Calculated properties

LiZnPO4 (space group I-4) | r²SCANh | calculated band gap 5.90 eV
Cd2Y6Ga3Si (space group I4mm) | LDA | E_form -0.57 eV atom⁻¹
GaAl2N3 (space group Immm), at 6 GPa | GGA-PBEsol | lowest zone-centre optic mode frequency (negative when imaginary) 203.1 cm-1
PbGe3O8 (space group R-3) | HSE | calculated band gap 2.03 eV
TaTi2MoP4 (space group Pmm2) | PBEsol+DMFT | largest long-lived d-shell local moment in the paramagnetic state 0.224 Bohr magnetons | largest instantaneous d-shell magnetic moment 1.732 Bohr magnetons | mass enhancement factor 1.155
PdAu2Zn2 (space group R-3m), at a pressure of 3 GPa | HSE | mean density of states in a window of roughly ±0.2 eV centred on EF 0.186 states/eV per atom
Rb4H3I (space group Pm-3m) | LDA | atomic volume 34.2 Å³ per atom
gamma-Ge3N4, at a pressure of 5 GPa | GGA-PBEsol | low-frequency dielectric constant 15.1; vs observed: Ge3N4 (amorphous): static permittivity 8 (film, vapor deposited, average over growth temperatures)
NiGaP (space group F-43m), constrained to the NiAlP lattice | HSEsol | calculated band gap 0.00 eV
ZnInGaTe2Se2 (space group C2) | PBE0 | transverse wave speed cT in a polycrystalline solid 1.909 km s⁻¹ | ΘD (elastic) 204.8 K
LaCu2Ni3 (space group P6/mmm) | GGA-PBEsol | atomic volume 14.2 Å³ per atom
Cs2Na2CdP2 (space group R-3m) | GGA-PBEsol | bulk modulus K 16 GPa
Al2BPAs2 (space group P3m1), at a pressure of 6 GPa | GGA-PBEsol (remark: without LO-TO splitting) | top zone-centre optical mode 669 cm-1
InAl3N4 (space group Amm2), -1.6% uniaxial strain parallel to [100] | MN15-L | calculated band gap 2.28 eV
Mg3Au2In (space group P4/mmm) | SG4 | atomic volume 18.8 Å³ per atom
PdAl2 (space group Fm-3m), under biaxial strain of +3.6% in the (001) plane | LDA | mean density of states in a window of roughly ±0.2 eV centred on EF 0.389 states/eV per atom | ⟨vF⟩ 10.26 10⁵ m/s | strain energy per atom 19.82 meV/atom | mean in-plane stress σ∥ (positive = tensile) 5.377 GPa
Na4BrCl3 (space group Amm2), constrained to the Ag4BrCl3 lattice | M05-2X | calculated band gap 8.33 eV
TiV4W (space group F-43m) | PBEsol+SOC | mean density of states in a window of roughly ±0.2 eV centred on EF 1.495 states/eV per atom
WSi3O8 (space group Immm) | HSE12 (remark: doubtful) | reciprocal of the direction-averaged inverse hole effective mass 2.152 m_0
Ti2TaNbC4 (space group P2/m) | vdW-DF2 | mean density of states in a window of roughly ±0.2 eV centred on EF 0.347 states/eV per atom
LiZnSb (space group F-43m) | GLLB-SC | calculated lowest direct bandgap 1.216 eV
In3Al2As4Sb (space group Imm2) | GGA-PBEsol | calculated lowest direct bandgap 0.176 eV
ZnMoN2 (space group P63mc), under biaxial strain of +3% in the (10-10) plane | HSE (remark: doubtful) | calculated lowest direct bandgap 1.711 eV
SnGe2SiS8 (space group P-4) | HSE06+BSE | lowest direct exciton binding energy 0.461 eV | energy of the first bright exciton 3.162 eV | index of refraction n at a wavelength of 589 nm accounting for electron-hole attraction 2.560